Relaxed structures from a DFT study of Au on Ga's site in Ga3AlP4 (P-43m)

They can include metastable forms and reference structures, such as a clean host or a free molecule. Learned potentials proposed many of the starting structures, and made any amorphous part.

A periodic cell (Al6AuGa17P24, charge -1, atomic moments summing to 0.6 μB), relaxed in r2SCAN:
48
Lattice="-5.4595 -5.4595 5.4595 -5.4595 5.4595 5.4595 -5.4595 0 -10.9189" pbc="T T T"
P -6.83 -1.372 -9.541
P -6.886 1.306 -6.85
P -9.598 -1.404 -6.774
Al -5.471 0.005 -5.501
Ga -8.179 2.698 -5.502
Al -10.901 -5.453 -5.421
Ga -8.186 -2.762 -5.422
Al -10.935 -0.004 -5.412
P -9.483 -4.159 -4.08
P -6.813 -1.353 -4.098
P -9.546 1.38 -4.097
Au -10.91 -2.749 -2.738
Ga -5.463 -2.727 -2.742
Ga -8.147 0.045 -2.734
Ga -2.73 0.012 -2.737
Ga -10.913 2.717 -2.73
P -4.099 -1.356 -1.377
P -9.498 -1.296 -1.411
P -12.281 1.384 -1.37
P -6.775 1.401 -1.372
P -9.537 4.092 -1.38
Ga -8.195 -2.704 -0.059
Al -10.893 0.005 -0.048
Al -5.454 0.007 0.005
Ga -8.182 2.733 -0.006
P -9.534 -4.095 1.326
P -12.228 -1.402 1.312
P -6.837 -1.358 1.361
P -9.549 1.371 1.361
P -4.095 1.35 1.383
P -6.818 4.098 1.371
Ga -10.867 -2.723 2.703
Ga -13.597 -0.056 2.683
Ga -8.184 0.013 2.733
Ga -5.455 2.727 2.736
Ga -5.504 -2.72 2.757
Ga -2.772 -0.057 2.771
P -6.84 -4.097 4.124
P -9.535 -1.357 4.105
P -12.276 1.353 4.073
P -6.824 1.374 4.109
P -4.11 4.096 4.101
Ga -8.176 -2.707 5.515
Al -10.921 0.01 5.457
Ga -8.199 2.741 5.465
P -9.598 1.406 6.833
P -6.88 -1.298 6.877
Ga -8.233 0.046 8.201

A periodic cell (Al6AuGa17P24, charge +1, net moment 3 μB), relaxed in HSE06:
48
Lattice="-5.4595 -5.4595 5.4595 -5.4595 5.4595 5.4595 -5.4595 0 -10.9189" pbc="T T T"
P -6.875 1.327 -6.785
Ga -8.166 -2.708 -5.477
Al -10.9 0.016 -5.473
Al -5.428 -0.004 -5.452
Ga -8.207 2.748 -5.444
P -9.503 -4.126 -4.129
P -6.815 -1.366 -4.095
P -9.558 1.366 -4.089
Ga -8.16 0.022 -2.756
Au -10.918 -2.727 -2.725
Ga -2.729 -0.01 -2.73
Ga -10.917 2.735 -2.729
P -4.092 -1.365 -1.364
P -12.278 1.367 -1.369
P -6.816 1.37 -1.364
P -9.548 4.089 -1.362
P -9.501 -1.324 -1.329
Ga -8.167 -2.75 0.017
Al -10.933 0.017 0.013
Al -5.457 -0.002 -0.004
Al -0.029 -0.004 -0.006
Ga -8.181 2.725 0.002
P -9.546 -4.092 1.37
P -12.276 -1.37 1.364
P -6.817 -1.358 1.366
P -9.541 1.365 1.368
P -4.098 1.365 1.363
P -6.822 4.093 1.366
Ga -10.91 -2.734 2.73
Ga -5.464 -2.736 2.728
Ga -8.186 -0.007 2.729
Ga -2.741 -0.016 2.707
Ga -10.91 2.724 2.734
Ga -5.464 2.725 2.725
Ga -13.633 -0.015 2.753
P -6.829 -4.093 4.089
P -9.557 -1.357 4.092
P -4.101 -1.371 4.096
P -12.274 1.365 4.097
P -6.83 1.365 4.092
P -4.101 4.095 4.098
Ga -8.206 -2.749 5.44
Al -10.919 -0.003 5.465
Ga -8.193 2.724 5.456
P -6.871 -1.327 6.788
P -9.557 1.368 6.822
P -6.827 4.087 6.823
Ga -8.211 0.019 8.212

A periodic cell (Al6AuGa17P24, net moment 2 μB), relaxed in HSE06:
48
Lattice="-5.4595 -5.4595 5.4595 -5.4595 5.4595 5.4595 -5.4595 0 -10.9189" pbc="T T T"
P -6.817 -1.333 -9.542
P -6.927 1.383 -6.743
Al -10.907 -5.432 -5.456
Ga -8.128 -2.726 -5.512
Al -5.467 0.029 -5.464
Al -10.905 -0.013 -5.445
Ga -8.243 2.737 -5.409
P -9.442 -4.084 -4.179
P -6.81 -1.364 -4.103
P -9.577 1.363 -4.065
Au -10.911 -2.881 -2.737
Ga -13.655 -0.007 -2.719
Ga -8.183 -0.008 -2.742
Ga -2.728 -0.006 -2.729
Ga -10.916 2.745 -2.73
Ga -5.453 2.723 -2.73
P -9.531 -1.359 -1.355
P -4.092 -1.366 -1.362
P -12.254 1.361 -1.396
P -6.83 1.368 -1.368
P -9.556 4.127 -1.376
Ga -8.181 -2.743 0.002
Al -10.928 -0.01 -0.009
Al -5.462 0.003 -0.004
Ga -8.197 2.744 -0.013
P -9.547 -4.094 1.368
P -12.275 -1.376 1.367
P -6.824 -1.36 1.363
P -9.549 1.362 1.354
P -4.105 1.365 1.363
P -6.822 4.092 1.365
Ga -5.462 -2.734 2.731
Ga -13.625 0.013 2.715
Ga -8.188 0.003 2.73
Ga -2.744 0.015 2.744
Ga -10.913 2.729 2.727
Ga -5.462 2.726 2.733
P -6.827 -4.093 4.092
P -9.554 -1.359 4.098
P -4.097 -1.374 4.096
P -12.27 1.367 4.097
P -6.824 1.359 4.108
P -4.108 4.095 4.102
Ga -8.195 -2.743 5.457
Al -10.915 0.005 5.466
Ga -8.177 2.744 5.472
P -6.85 -1.36 6.82
P -9.546 1.371 6.828

A periodic cell (Al6AuGa17P24, charge -1, net moment 1 μB), relaxed in HSE06:
48
Lattice="-5.4595 -5.4595 5.4595 -5.4595 5.4595 5.4595 -5.4595 0 -10.9189" pbc="T T T"
P -6.812 -1.333 -9.54
Ga -8.183 0.039 -8.162
P -9.532 -1.368 -6.816
P -6.889 1.401 -6.761
Al -10.895 -5.424 -5.453
Ga -8.129 -2.753 -5.498
Al -5.477 0.037 -5.467
Ga -8.243 2.708 -5.422
P -9.482 -4.065 -4.161
P -6.807 -1.367 -4.099
P -9.584 1.331 -4.064
Ga -5.475 2.726 -2.754
Au -10.913 -2.746 -2.733
Ga -8.201 -0.044 -2.706
Ga -2.728 -0.005 -2.729
Ga -10.917 2.727 -2.73
P -6.815 -4.088 -1.356
P -4.091 -1.364 -1.354
P -12.249 1.331 -1.397
P -6.827 1.366 -1.372
P -9.562 4.126 -1.379
P -9.491 -1.401 -1.294
Ga -8.144 -2.718 0.045
Al -10.897 -0.037 -0.01
Al -5.462 0.008 0.006
Ga -8.199 2.744 -0.021
P -9.542 -4.095 1.368
P -12.3 -1.371 1.359
P -6.791 -1.357 1.402
P -9.553 1.371 1.357
P -4.099 1.371 1.357
P -6.825 4.094 1.357
Ga -13.647 0.038 2.702
Ga -8.188 0.012 2.731
Ga -10.913 2.73 2.733
Ga -5.462 2.728 2.727
Ga -5.439 -2.73 2.755
P -6.83 -4.095 4.091
P -9.586 -1.357 4.06
P -6.821 1.369 4.105
P -4.108 4.091 4.098
Ga -8.23 -2.72 5.413
Al -10.915 0.008 5.457
Al -5.479 -0.04 5.473
Ga -8.175 2.744 5.481
P -6.888 -1.404 6.758
P -9.548 1.368 6.833
Ga -8.175 -0.042 8.164

A periodic cell (Al6AuGa17P24, charge -2), relaxed in HSE06:
48
Lattice="-5.4595 -5.4595 5.4595 -5.4595 5.4595 5.4595 -5.4595 0 -10.9189" pbc="T T T"
Ga -8.199 -0.018 -8.136
P -6.857 1.32 -6.806
Ga -8.2 -2.791 -5.451
Al -5.519 -0.017 -5.473
Ga -8.199 2.666 -5.49
P -9.537 -4.142 -4.134
P -6.841 -1.392 -4.079
P -9.577 1.347 -4.09
P -4.102 1.344 -4.127
Au -10.923 -2.75 -2.743
Ga -5.486 -2.735 -2.71
Ga -8.211 -0.019 -2.701
Ga -2.742 0.002 -2.74
Ga -10.93 2.71 -2.738
P -6.855 -4.112 -1.367
P -4.105 -1.361 -1.358
P -12.28 1.346 -1.387
P -6.809 1.382 -1.382
P -9.568 4.102 -1.382
P -9.538 -1.344 -1.343
Ga -8.21 -2.693 -0.019
Al -16.341 -0.015 -0.005
Al -10.896 -0.017 -0.025
Al -5.473 0.008 0.004
Ga -8.21 2.728 -0.023
P -12.28 -1.399 1.322
P -6.836 4.097 1.341
P -6.824 -1.367 1.379
P -1.371 -1.357 1.364
P -4.082 1.345 1.351
P -9.578 1.383 1.372
Ga -10.916 -2.732 2.688
Ga -13.657 -0.017 2.66
Ga -8.2 0.014 2.722
Ga -5.454 2.723 2.69
Ga -5.484 -2.735 2.753
P -6.842 -4.116 4.108
P -9.576 -1.366 4.066
P -4.123 -1.397 4.118
P -6.822 1.384 4.069
P -4.1 4.068 4.061
Al -10.929 0.009 5.441
Ga -8.188 -2.693 5.462
Al -5.504 -0.015 5.467
Ga -8.189 2.729 5.465
P -6.859 -1.343 6.786
P -9.588 1.38 6.823
Ga -8.187 -0.019 8.142

A periodic cell (Al6AuGa17P24, charge +2, net moment 2 μB), relaxed in HSE06:
48
Lattice="-5.4595 -5.4595 5.4595 -5.4595 5.4595 5.4595 -5.4595 0 -10.9189" pbc="T T T"
P -6.816 -1.351 -9.547
P -9.533 -1.351 -6.835
P -6.901 1.411 -6.763
Ga -8.113 -2.681 -5.525
Al -10.893 -0.018 -5.465
Al -5.404 0.038 -5.465
Ga -8.259 2.78 -5.397
P -9.476 -4.052 -4.152
P -6.794 -1.348 -4.121
P -9.577 1.339 -4.072
Ga -8.166 -0.014 -2.766
Au -10.916 -2.723 -2.727
Ga -13.671 -0.009 -2.697
Ga -2.724 -0.022 -2.731
Ga -10.917 2.744 -2.729
Ga -5.477 2.72 -2.724
P -4.084 -1.371 -1.361
P -12.258 1.342 -1.387
P -6.841 1.346 -1.362
P -9.556 4.109 -1.372
P -9.485 -1.404 -1.298
Al -10.942 -0.012 0.011
Al -5.462 -0.016 -0.009
Ga -8.19 2.732 -0.009
Ga -8.118 -2.791 0.06
P -9.54 1.347 1.345
P -9.546 -4.087 1.392
P -12.3 -1.354 1.379
P -6.809 -1.357 1.379
P -4.131 1.369 1.363
P -6.824 4.084 1.361
Ga -5.437 -2.735 2.719
Ga -8.189 -0.007 2.731
Ga -2.731 0.03 2.682
Ga -10.887 2.73 2.717
Ga -5.485 2.727 2.744
Ga -13.636 0.026 2.773
P -6.823 -4.083 4.069
P -9.57 -1.361 4.081
P -6.831 1.342 4.118
P -12.244 1.371 4.094
P -4.125 4.111 4.12
Ga -8.252 -2.791 5.397
Al -5.506 -5.423 5.462
Al -10.914 -0.013 5.469
Ga -8.183 2.731 5.466
P -6.903 -1.406 6.772
P -9.537 1.351 6.82

A periodic cell (Al6AuGa17P24, charge +4), relaxed in HSE06:
48
Lattice="-5.4595 -5.4595 5.4595 -5.4595 5.4595 5.4595 -5.4595 0 -10.9189" pbc="T T T"
P -6.89 1.368 -6.801
Ga -8.139 -2.654 -5.506
Al -10.871 0.01 -5.481
Al -5.376 0.019 -5.461
Ga -8.233 2.799 -5.417
P -9.501 -4.073 -4.103
P -6.796 -1.347 -4.117
P -9.56 1.358 -4.089
Ga -8.135 0.031 -2.793
Au -10.921 -2.701 -2.718
Ga -13.691 0.026 -2.669
Ga -2.726 -0.021 -2.732
Ga -10.917 2.741 -2.73
Ga -5.458 2.719 -2.703
P -4.082 -1.366 -1.371
P -12.276 1.363 -1.366
P -6.833 1.356 -1.351
P -9.55 4.084 -1.363
P -9.482 -1.372 -1.334
Ga -8.126 -2.814 0.048
Al -10.964 0.009 0.021
Al -5.456 -0.021 -0.019
Al -0.083 0.018 0.003
Ga -8.177 2.722 0.009
P -9.525 1.34 1.348
P -9.551 -4.08 1.393
P -12.284 -1.36 1.386
P -6.821 -1.35 1.356
P -4.136 1.374 1.371
P -6.825 4.089 1.374
Ga -5.451 -2.744 2.697
Ga -8.186 -0.022 2.729
Ga -2.748 -0.007 2.651
Ga -10.882 2.724 2.708
Ga -5.491 2.727 2.749
Ga -13.628 -0.008 2.809
P -6.821 -4.078 4.068
P -4.097 -1.362 4.078
P -9.555 -1.349 4.1
P -6.84 1.339 4.11
P -12.237 1.375 4.085
P -4.12 4.115 4.122
Ga -8.244 -2.81 5.408
Ga -8.194 2.717 5.446
Al -10.921 -0.022 5.477
P -6.889 -1.376 6.796
P -9.54 1.353 6.805
P -6.828 4.083 6.826

A periodic cell (Al6AuGa17P24, charge +3, net moment 1 μB), relaxed in HSE06:
48
Lattice="-5.4595 -5.4595 5.4595 -5.4595 5.4595 5.4595 -5.4595 0 -10.9189" pbc="T T T"
P -6.814 -1.356 -9.551
P -6.915 1.407 -6.769
P -9.576 4.107 -6.801
Ga -8.104 -2.673 -5.539
Al -10.862 -0.014 -5.468
Al -5.39 0.03 -5.471
Ga -8.252 2.788 -5.394
P -9.448 -4.057 -4.156
P -6.788 -1.349 -4.129
P -9.566 1.354 -4.076
Ga -8.149 -0.001 -2.79
Au -10.906 -2.788 -2.735
Ga -13.675 0.004 -2.683
Ga -2.716 -0.028 -2.733
Ga -10.91 2.745 -2.733
Ga -5.45 2.713 -2.709
P -4.082 -1.373 -1.371
P -6.837 1.347 -1.366
P -12.254 1.355 -1.392
P -9.546 4.103 -1.374
P -9.506 -1.377 -1.342
Ga -8.138 -2.812 0.029
Al -10.96 -0.008 0.007
Al -5.457 -0.02 -0.021
Al -0.049 0.024 -0.003
Ga -8.181 2.724 -0.007
P -6.825 -1.357 1.349
P -9.533 1.339 1.339
P -9.541 -4.092 1.389
P -12.279 -1.367 1.387
P -4.132 1.364 1.363
P -6.816 4.08 1.364
Ga -5.446 -2.743 2.697
Ga -8.182 -0.014 2.725
Ga -2.737 0.008 2.668
Ga -10.885 2.726 2.707
Ga -5.479 2.722 2.745
Ga -13.617 0.002 2.782
P -6.814 -4.084 4.067
P -9.541 -1.357 4.102
P -4.081 -1.366 4.071
P -6.825 1.331 4.119
P -12.233 1.367 4.088
Ga -8.224 -2.81 5.422
Al -10.908 -0.018 5.473
Ga -8.178 2.726 5.454
P -6.87 -1.381 6.809
P -9.526 1.354 6.811

A periodic cell (Al6AuGa17P24), relaxed in HSE06:
48
Lattice="-5.4595 -5.4595 5.4595 -5.4595 5.4595 5.4595 -5.4595 0 -10.9189" pbc="T T T"
P -6.809 -1.311 -9.534
Ga -8.176 0.083 -8.179
P -9.502 -1.35 -6.828
P -6.92 1.491 -6.73
Ga -8.067 -2.72 -5.55
Al -5.455 0.082 -5.48
Al -10.918 -5.378 -5.44
Al -10.929 -0.076 -5.44
Ga -8.307 2.744 -5.372
P -9.453 -3.972 -4.19
P -6.78 -1.345 -4.126
P -9.605 1.302 -4.043
Ga -5.503 2.725 -2.753
Au -10.914 -2.75 -2.73
Ga -8.201 -0.081 -2.719
Ga -2.726 -0.022 -2.729
Ga -10.916 2.743 -2.731
P -12.226 1.303 -1.418
P -6.852 1.346 -1.379
P -9.565 4.148 -1.384
P -9.467 -1.485 -1.271
P -4.089 -1.37 -1.348
Al -10.906 -0.074 -0.015
Al -5.474 -0.002 -0.001
Ga -8.207 2.745 -0.027
Ga -8.096 -2.76 0.09
P -9.558 1.349 1.333
P -9.541 -4.091 1.389
P -12.333 -1.351 1.371
P -6.779 -1.358 1.416
P -4.126 1.371 1.354
P -6.824 4.088 1.35
Ga -8.189 0.013 2.73
Ga -13.656 0.083 2.72
Ga -10.896 2.732 2.719
Ga -5.478 2.73 2.743
Ga -5.413 -2.731 2.751
P -9.598 -1.36 4.045
P -6.83 -4.089 4.072
P -6.816 1.346 4.128
P -12.249 1.371 4.106
P -4.135 4.116 4.122
Ga -8.277 -2.76 5.37
Al -10.901 -0.001 5.462
Ga -8.166 2.745 5.486
P -6.911 -1.488 6.737
P -9.523 1.35 6.839
Ga -8.174 -0.077 8.174

A periodic cell (Al6AuGa17P24, charge +1, net moment 1 μB), relaxed in HSE06:
48
Lattice="-5.4595 -5.4595 5.4595 -5.4595 5.4595 5.4595 -5.4595 0 -10.9189" pbc="T T T"
P -6.814 -1.312 -9.546
P -9.528 -1.348 -6.845
P -6.959 1.481 -6.711
Ga -8.067 -2.688 -5.575
Al -5.449 0.073 -5.479
Al -10.9 -0.041 -5.449
Ga -8.31 2.778 -5.356
P -9.415 -3.988 -4.217
P -6.79 -1.341 -4.129
P -9.605 1.337 -4.049
Ga -8.194 -0.041 -2.757
Au -10.914 -2.915 -2.74
Ga -13.649 -0.037 -2.714
Ga -2.728 -0.014 -2.733
Ga -5.476 2.727 -2.73
Ga -10.918 2.764 -2.734
P -4.089 -1.369 -1.361
P -12.23 1.336 -1.421
P -6.854 1.351 -1.381
P -9.563 4.148 -1.381
P -9.527 -1.432 -1.338
Ga -8.146 -2.773 0.036
Al -10.94 -0.038 -0.012
Al -5.473 -0.003 -0.017
Ga -8.205 2.746 -0.026
P -9.555 1.35 1.331
P -9.55 -4.087 1.382
P -12.308 -1.352 1.383
P -6.819 -1.355 1.368
P -4.13 1.368 1.354
P -6.828 4.09 1.355
Ga -5.44 -2.726 2.72
Ga -8.192 0.008 2.726
Ga -13.643 0.062 2.733
Ga -2.728 0.065 2.719
Ga -10.9 2.735 2.714
Ga -5.479 2.732 2.738
P -6.825 -4.083 4.069
P -9.562 -1.358 4.084
P -6.823 1.345 4.122
P -12.25 1.372 4.099
P -4.134 4.12 4.118
Ga -8.234 -2.776 5.415
Al -5.469 -5.387 5.468
Al -10.907 -0.002 5.468
Ga -8.173 2.745 5.475
P -6.864 -1.434 6.797
P -9.528 1.355 6.831

A periodic cell (Al6AuGa17P24, charge +1, net moment 3 μB), relaxed in DD-RSH-CAM:
48
Lattice="-5.4595 -5.4595 5.4595 -5.4595 5.4595 5.4595 -5.4595 0 -10.9189" pbc="T T T"
P -6.87 1.321 -6.78
Ga -8.166 -2.708 -5.477
Al -10.9 0.017 -5.473
Al -5.429 -0.003 -5.451
Ga -8.207 2.747 -5.444
P -9.509 -4.132 -4.134
P -6.809 -1.36 -4.101
P -9.563 1.36 -4.094
P -4.092 1.362 -4.094
Ga -8.16 0.021 -2.756
Au -10.917 -2.727 -2.725
Ga -2.729 -0.011 -2.731
Ga -10.917 2.735 -2.729
P -4.098 -1.36 -1.357
P -12.272 1.361 -1.364
P -6.811 1.364 -1.359
P -9.554 4.095 -1.355
P -9.507 -1.319 -1.322
Ga -8.167 -2.75 0.017
Al -10.934 0.018 0.014
Al -5.457 -0.001 -0.004
Al -0.029 -0.003 -0.005
Ga -8.181 2.724 0.001
P -12.27 -1.364 1.358
P -6.811 -1.353 1.36
P -9.547 1.36 1.362
P -4.103 1.359 1.358
P -6.816 4.098 1.36
Ga -10.909 -2.733 2.73
Ga -5.464 -2.736 2.728
Ga -8.186 -0.008 2.729
Ga -2.741 -0.017 2.707
Ga -10.91 2.725 2.733
Ga -5.464 2.726 2.725
Ga -13.633 -0.016 2.753
P -6.823 -4.099 4.094
P -9.563 -1.351 4.099
P -4.107 -1.365 4.103
P -12.269 1.36 4.102
P -6.824 1.359 4.097
P -4.107 4.101 4.105
Ga -8.206 -2.749 5.44
Al -10.92 -0.002 5.466
Ga -8.193 2.723 5.456
P -6.865 -1.322 6.782
P -9.562 1.363 6.817
P -6.821 4.093 6.817
Ga -8.211 0.018 8.212

A periodic cell (Al6AuGa17P24, net moment 2 μB), relaxed in DD-RSH-CAM:
48
Lattice="-5.4595 -5.4595 5.4595 -5.4595 5.4595 5.4595 -5.4595 0 -10.9189" pbc="T T T"
P -6.813 -1.326 -9.548
Ga -8.193 0.021 -8.17
P -6.923 1.389 -6.728
Al -10.905 -5.428 -5.454
Ga -8.124 -2.719 -5.517
Al -5.468 0.033 -5.466
Al -10.902 -0.015 -5.448
Ga -8.25 2.744 -5.405
P -9.446 -4.079 -4.194
P -6.8 -1.36 -4.107
P -9.585 1.356 -4.066
P -4.088 1.36 -4.096
Au -10.91 -2.892 -2.736
Ga -13.653 -0.01 -2.713
Ga -8.185 -0.014 -2.748
Ga -2.726 -0.007 -2.729
Ga -10.916 2.75 -2.73
P -9.543 -1.356 -1.352
P -4.094 -1.364 -1.355
P -12.246 1.356 -1.394
P -6.827 1.361 -1.372
P -9.561 4.132 -1.37
Ga -8.182 -2.746 -0.005
Al -10.932 -0.012 -0.006
Al -5.467 0 -0.006
Ga -8.199 2.741 -0.017
P -12.274 -1.371 1.368
P -6.827 -1.358 1.36
P -9.558 1.36 1.35
P -4.107 1.352 1.358
P -6.819 4.093 1.357
Ga -10.909 -2.734 2.728
Ga -5.465 -2.73 2.732
Ga -13.637 0.018 2.71
Ga -8.188 0.008 2.731
Ga -10.914 2.729 2.732
Ga -5.459 2.725 2.728
P -6.825 -4.096 4.098
P -9.551 -1.359 4.101
P -4.099 -1.368 4.095
P -12.267 1.354 4.1
P -6.816 1.357 4.113
P -4.117 4.099 4.104
Ga -8.192 -2.744 5.464
Al -10.91 0.001 5.467
Ga -8.176 2.742 5.476
P -6.838 -1.356 6.82
P -9.55 1.364 6.831

A periodic cell (Al6AuGa17P24, charge -1, net moment 1 μB), relaxed in DD-RSH-CAM:
48
Lattice="-5.4595 -5.4595 5.4595 -5.4595 5.4595 5.4595 -5.4595 0 -10.9189" pbc="T T T"
P -6.806 -1.327 -9.546
Ga -8.183 0.039 -8.162
P -9.538 -1.362 -6.809
P -6.883 1.395 -6.756
Al -10.895 -5.423 -5.453
Ga -8.129 -2.754 -5.499
Al -5.477 0.038 -5.466
Ga -8.243 2.707 -5.423
P -9.487 -4.07 -4.166
P -6.802 -1.362 -4.105
P -9.589 1.325 -4.069
P -4.088 1.359 -4.096
Ga -5.475 2.726 -2.755
Au -10.913 -2.746 -2.733
Ga -8.201 -0.045 -2.706
Ga -2.728 -0.006 -2.73
Ga -10.917 2.728 -2.73
P -12.243 1.326 -1.392
P -6.821 1.36 -1.367
P -9.568 4.132 -1.372
P -9.497 -1.395 -1.288
P -4.097 -1.358 -1.348
Ga -8.144 -2.718 0.044
Al -10.897 -0.036 -0.009
Al -5.462 0.009 0.007
Ga -8.199 2.743 -0.022
P -12.294 -1.366 1.353
P -6.785 -1.352 1.396
P -9.558 1.365 1.352
P -4.104 1.366 1.352
P -6.819 4.099 1.351
Ga -13.647 0.037 2.702
Ga -8.188 0.011 2.73
Ga -10.913 2.73 2.733
Ga -5.462 2.728 2.727
Ga -5.439 -2.73 2.755
P -6.824 -4.1 4.096
P -9.592 -1.351 4.067
P -12.269 1.366 4.109
P -6.816 1.363 4.11
P -4.114 4.097 4.104
Ga -8.23 -2.72 5.412
Al -10.915 0.009 5.457
Al -5.479 -0.039 5.474
Ga -8.175 2.744 5.48
P -6.883 -1.399 6.752
P -9.554 1.362 6.828
Ga -8.175 -0.043 8.164

A periodic cell (Al6AuGa17P24, charge -2), relaxed in DD-RSH-CAM:
48
Lattice="-5.4595 -5.4595 5.4595 -5.4595 5.4595 5.4595 -5.4595 0 -10.9189" pbc="T T T"
Ga -8.197 -0.018 -8.136
P -6.853 1.313 -6.799
Ga -8.202 -2.79 -5.45
Al -5.519 -0.021 -5.469
Ga -8.197 2.667 -5.491
P -9.541 -4.148 -4.141
P -6.84 -1.391 -4.078
P -9.58 1.346 -4.094
P -4.104 1.34 -4.13
Au -10.923 -2.75 -2.743
Ga -5.487 -2.735 -2.706
Ga -8.213 -0.017 -2.701
Ga -2.742 0 -2.74
Ga -10.93 2.711 -2.738
P -6.855 -4.116 -1.363
P -4.107 -1.359 -1.353
P -12.277 1.345 -1.382
P -6.806 1.379 -1.381
P -9.57 4.105 -1.379
P -9.542 -1.336 -1.337
Ga -8.212 -2.692 -0.019
Al -16.341 -0.019 -0.009
Al -10.896 -0.012 -0.02
Al -5.473 0.008 0.004
Ga -8.21 2.727 -0.024
P -12.277 -1.395 1.32
P -4.082 1.341 1.347
P -6.833 4.099 1.337
P -6.821 -1.365 1.377
P -1.368 -1.354 1.361
P -9.58 1.383 1.373
Ga -10.915 -2.733 2.686
Ga -13.659 -0.017 2.66
Ga -8.2 0.013 2.722
Ga -5.453 2.723 2.687
Ga -5.485 -2.735 2.755
P -6.84 -4.121 4.112
P -9.579 -1.365 4.069
P -4.126 -1.393 4.12
P -6.82 1.385 4.068
P -4.101 4.068 4.06
Al -10.928 0.009 5.441
Ga -8.187 -2.692 5.462
Al -5.504 -0.01 5.463
Ga -8.189 2.728 5.466
P -6.855 -1.336 6.78
P -9.591 1.377 6.823
Ga -8.186 -0.018 8.143

A periodic cell (Al6AuGa17P24, charge +2, net moment 2 μB), relaxed in DD-RSH-CAM:
48
Lattice="-5.4595 -5.4595 5.4595 -5.4595 5.4595 5.4595 -5.4595 0 -10.9189" pbc="T T T"
P -6.814 -1.348 -9.549
P -9.534 -1.347 -6.835
P -6.897 1.404 -6.753
Ga -8.113 -2.681 -5.526
Al -10.892 -0.018 -5.467
Al -5.4 0.038 -5.464
Ga -8.259 2.781 -5.397
P -9.479 -4.057 -4.158
P -6.789 -1.343 -4.126
P -9.58 1.335 -4.075
Ga -8.169 -0.018 -2.767
Au -10.917 -2.721 -2.727
Ga -13.669 -0.012 -2.697
Ga -2.723 -0.022 -2.731
Ga -10.917 2.744 -2.73
Ga -5.479 2.719 -2.722
P -4.087 -1.368 -1.358
P -12.255 1.339 -1.385
P -6.841 1.339 -1.359
P -9.558 4.112 -1.371
P -9.489 -1.398 -1.288
Al -10.945 -0.011 0.012
Al -5.463 -0.017 -0.01
Ga -8.19 2.732 -0.011
Ga -8.118 -2.792 0.059
P -9.541 1.344 1.341
P -9.548 -4.088 1.391
P -12.298 -1.35 1.379
P -6.806 -1.354 1.376
P -4.137 1.366 1.36
P -6.822 4.086 1.359
Ga -5.434 -2.735 2.717
Ga -8.19 -0.008 2.731
Ga -2.728 0.033 2.681
Ga -10.887 2.731 2.716
Ga -5.485 2.728 2.746
Ga -13.638 0.029 2.773
P -6.82 -4.084 4.07
P -9.574 -1.358 4.084
P -6.83 1.339 4.121
P -12.238 1.368 4.097
P -4.129 4.116 4.124
Ga -8.253 -2.791 5.398
Al -5.509 -5.422 5.462
Al -10.913 -0.014 5.47
Ga -8.183 2.731 5.467
P -6.9 -1.398 6.763
P -9.538 1.346 6.817

A periodic cell (Al6AuGa17P24, charge +4), relaxed in DD-RSH-CAM:
48
Lattice="-5.4595 -5.4595 5.4595 -5.4595 5.4595 5.4595 -5.4595 0 -10.9189" pbc="T T T"
P -6.883 1.359 -6.791
P -9.585 4.12 -6.791
Ga -8.141 -2.655 -5.504
Al -10.867 0.011 -5.483
Al -5.37 0.019 -5.46
Ga -8.232 2.797 -5.418
P -9.509 -4.082 -4.113
P -6.791 -1.342 -4.122
P -9.562 1.355 -4.092
Ga -8.139 0.025 -2.792
Au -10.921 -2.698 -2.718
Ga -13.688 0.021 -2.67
Ga -2.725 -0.019 -2.732
Ga -10.917 2.74 -2.729
Ga -5.46 2.718 -2.701
P -4.084 -1.362 -1.369
P -12.275 1.36 -1.363
P -9.552 4.086 -1.362
P -9.488 -1.363 -1.32
P -6.834 1.35 -1.348
Ga -8.127 -2.814 0.045
Al -10.968 0.011 0.023
Al -5.457 -0.021 -0.02
Al -0.088 0.019 0.002
Ga -8.177 2.723 0.008
P -9.526 1.337 1.345
P -9.554 -4.08 1.392
P -12.284 -1.356 1.386
P -6.818 -1.346 1.351
P -4.143 1.371 1.369
P -6.822 4.093 1.373
Ga -2.744 -0.003 2.65
Ga -5.449 -2.744 2.694
Ga -8.186 -0.023 2.729
Ga -10.881 2.725 2.707
Ga -13.631 -0.003 2.809
Ga -5.492 2.727 2.751
P -6.818 -4.077 4.068
P -4.097 -1.359 4.078
P -9.558 -1.346 4.104
P -6.838 1.335 4.114
P -12.23 1.371 4.088
Ga -8.244 -2.811 5.41
Ga -8.194 2.717 5.446
Al -10.921 -0.023 5.477
P -6.883 -1.368 6.783
P -9.54 1.346 6.802
P -6.826 4.084 6.823

A periodic cell (Al6AuGa17P24, charge +3, net moment 1 μB), relaxed in DD-RSH-CAM:
48
Lattice="-5.4595 -5.4595 5.4595 -5.4595 5.4595 5.4595 -5.4595 0 -10.9189" pbc="T T T"
P -6.811 -1.353 -9.553
P -6.908 1.401 -6.756
P -9.58 4.111 -6.797
Ga -8.105 -2.674 -5.54
Al -10.858 -0.013 -5.471
Al -5.386 0.029 -5.469
Ga -8.251 2.788 -5.393
P -9.457 -4.062 -4.169
P -6.784 -1.346 -4.134
P -9.569 1.35 -4.078
P -4.084 1.366 -4.071
Ga -8.154 -0.007 -2.789
Au -10.907 -2.783 -2.734
Ga -13.671 -0.002 -2.684
Ga -2.716 -0.028 -2.733
Ga -10.909 2.745 -2.733
Ga -5.452 2.712 -2.708
P -4.084 -1.371 -1.369
P -6.838 1.341 -1.364
P -12.251 1.352 -1.391
P -9.548 4.106 -1.373
P -9.512 -1.37 -1.328
Ga -8.138 -2.813 0.028
Al -10.963 -0.006 0.011
Al -5.457 -0.021 -0.023
Al -0.053 0.024 -0.005
Ga -8.182 2.725 -0.009
P -6.822 -1.353 1.346
P -9.534 1.336 1.336
P -12.278 -1.362 1.389
P -4.137 1.36 1.359
P -6.813 4.082 1.362
Ga -5.444 -2.743 2.695
Ga -8.182 -0.015 2.726
Ga -2.731 0.014 2.669
Ga -10.885 2.726 2.706
Ga -5.478 2.721 2.746
Ga -13.622 0.009 2.78
P -6.811 -4.085 4.067
P -9.544 -1.354 4.105
P -4.081 -1.361 4.07
P -6.823 1.327 4.123
P -12.228 1.363 4.091
Ga -8.223 -2.811 5.422
Al -10.908 -0.019 5.475
Ga -8.177 2.726 5.455
P -6.864 -1.375 6.796
P -9.526 1.348 6.808
